MACE-MPA-0 (machine-learned potential) gives TiCoGa₂ (space group Cmcm, No. 63) a shear modulus (Hill average) of 53.11 GPa, a Young's modulus (Hill average) of 141.4 GPa, a Poisson's ratio (Hill average) of 0.331, a longitudinal speed of sound in a polycrystal of 5.391 km/s, a transverse speed of sound in a polycrystal of 2.710 km/s and an elastic Debye temperature of 374.2 K.
PET-OMat-S+D3(BJ) (machine-learned potential) gives a neutral tellurium vacancy (site 1 of 5) in Cd₂Hg₄STe₅ (space group P3m1, No. 156) (36-atom simulation cell, with respect to the elemental phases) (remark: doubtful: the cell, or its vacuum, may be too small for this result) a formation energy of 1.14 eV.
PET-OMAD-S (machine-learned potential) predicts that neutral boron on the platinum site (12-fold site) in LaPt₃B (space group Pm, No. 6) (30-atom simulation cell, with respect to the elemental phases) has a formation energy of 2.36 eV.
HSE06 gives Zn substituting for In (site 2 of 5) in Sr2MgIn7 (space group P-4m2) (1 in 28) a substitution energy of 0.00 eV.
PET-OMat-S (machine-learned potential) predicts that HfNi2Si2 (space group P4/nmm) has a shear modulus (Hill average) of 68.34 GPa, a Young's modulus (Hill average) of 180.9 GPa, an elastic constant C11 of 237.9 GPa, an elastic constant C12 of 122.4 GPa, an elastic constant C13 of 145.7 GPa and an elastic constant C33 of 234.7 GPa.
PET-OMAD-S (machine-learned potential) predicts that Pt2Ga2Al (space group P-3m1) has a shear modulus (Hill average) of 51.01 GPa, a Young's modulus (Hill average) of 136.7 GPa, an elastic constant C11 of 203.8 GPa, an elastic constant C12 of 99.96 GPa, an elastic constant C13 of 106.5 GPa and an elastic constant C33 of 256.8 GPa.
PBEsol gives lanthanum substituting for strontium in SrPt₃P (space group C2/m, No. 12) (substituted fraction x = 1/6) a density of states within about 0.4 eV of the Fermi level of 0.418 states/eV per atom.
LAK gives Cu₄Zn₂SnGeSe₈ (space group Amm2, No. 38) (remark: doubtful: the gap is so narrow that the bands may be inverted) a hole mass (harmonic mean over directions) of 0.169 m_e.
r²SCAN+SOC gives zinc substituting for copper in MgCu₂SnSe₄ (space group Pmn2₁, No. 31) (substituted fraction x = 1/8) a calculated widest gap near the Fermi level of 0.829 eV and a calculated gap between filled and empty levels of 0.000 eV.
r²SCAN+rVV10 predicts that a neutral Ca vacancy in Ca2La3Sn3 (space group P63/mcm) (32-atom cell) has a density of states within about 0.4 eV of the Fermi level of 0.417 states/eV per atom.
PBEsol predicts that PtSTe (space group P21/m) has a shortest distance between two atoms of 2.411 Å.
vdW-DF-cx gives the (100) ZrRh₂ surface (space group Pnma, No. 62) (11.1 Å thick film) a calculated band gap of 0.00 eV.
PBEsol gives ordered In₁.₅Al₀.₅O₃ (space group P6̄m2, No. 187) a calculated widest gap near the Fermi level of 1.160 eV and a calculated gap between filled and empty levels of 1.160 eV.
HISS+SOC predicts that the (100) surface of perovskite SrHfS3 (space group Pnma) (7.0 Å film) has a calculated band gap of 3.34 eV.
r²SCAN+rVV10 gives a neutral chlorine vacancy in Tl₃SCl (space group C2/m, No. 12) (30-atom supercell) a mean outward shift of the defect site's first shell of neighbours of 0.002 Å and a largest shift of a host atom of 0.398 Å.
PBEsol gives Mo₄C₃ (space group R3m, No. 160) (remark: without LO-TO splitting) a highest zone-center phonon of 690 cm⁻¹.
HISS predicts that selenium substituting for oxygen (site 1 of 3) in MnZn₂O₃ (space group Cc, No. 9) (substituted fraction x = 1/18) has a calculated widest gap near the Fermi level of 2.236 eV, a calculated gap between filled and empty levels of 2.236 eV, a net spin moment of the cell of 0.000 μB and a largest spin moment on one atom of 4.281 μB.
PBEsol gives MgCdSc₃Ag (space group I4/mmm, No. 139) a formation energy of -0.23 eV per atom.
MS1 gives the (110) surface of WCrB2 (space group I41md) (6.4 Å film) a work function of 4.75 eV.
HSE06 predicts that YbAuSb (space group P6₃mc, No. 186) (remark: doubtful: it includes the strain energy of another functional's geometry) has a formation energy of -0.87 eV per atom.
r²SCAN predicts that a neutral iridium vacancy in La₈Ir₃RhAu₃ (space group R3̄m, No. 166) (30-atom supercell) has a mean outward shift of the defect site's first shell of neighbours of 0.109 Å and a largest shift of a host atom of 0.114 Å.
optB88-vdW gives A15 Ti₃Ir a density of states within about 0.4 eV of the Fermi level of 1.372 states/eV per atom.
PBEsol predicts that V₃Mo₂ (space group R3̄m, No. 166) has a calculated band gap of 0.00 eV.
PBEsol predicts that iron substituting for manganese in full-Heusler MnRu₂Sb (substituted fraction x = 1/8) has a substitution energy of 0.42 eV.
HSE06 predicts that a neutral calcium vacancy in CaB₂S₄ (space group Cc, No. 9) (42-atom supercell) (remark: doubtful: a hybrid seldom loses a moment, so this one has probably kept a false state from its start) has a calculated widest gap near the Fermi level of 3.022 eV, a calculated gap between filled and empty levels of 0.120 eV, a net spin moment of the cell of 0.000 μB and a largest spin moment on one atom of 0.167 μB.
LDA gives the (110) surface of MgInSnBi (space group P4mm) (9.7 Å film) (remark: doubtful: it includes the strain energy of another functional's geometry) a surface energy of 0.51 J/m².
SevenNet-0 (machine-learned potential) predicts that a neutral zinc vacancy (site 2 of 3) in HgZn₅Te₆ (space group P4̄m2, No. 115) (24-atom simulation cell, with respect to the elemental phases) has a formation energy of 1.83 eV.
PBEsol gives Co₃Cu (space group P4/mmm, No. 123) a longitudinal speed of sound in a polycrystal of 6.016 km/s, a transverse speed of sound in a polycrystal of 3.150 km/s and an elastic Debye temperature of 476.6 K.
LDA gives a neutral Al vacancy (site 1 of 3) in Ga3Al3PAs5 (space group Pm) (24-atom cell) a calculated widest gap near the Fermi level of 0.771 eV and a calculated gap between filled and empty levels of 0.000 eV.
PBEsol predicts that As substituting for Sn in Zr3Sn (space group Pm-3m) (1 in 8) has a substitution energy of -0.23 eV.
r²SCAN predicts that the (110) FeBi₂F₈ surface (space group C2/m, No. 12) (11.5 Å thick film) has an electron affinity of 2.79 eV.
r²SCAN gives cadmium substituting for indium in ZrPdIn₂ (space group P4/mmm, No. 123) (substituted fraction x = 1/16) a lattice constant a of 3.231 Å, a lattice constant c of 7.519 Å, a mean distance from the doped site to its 13 nearest neighbours of 3.074 Å and a change in volume per atom of -0.119 %.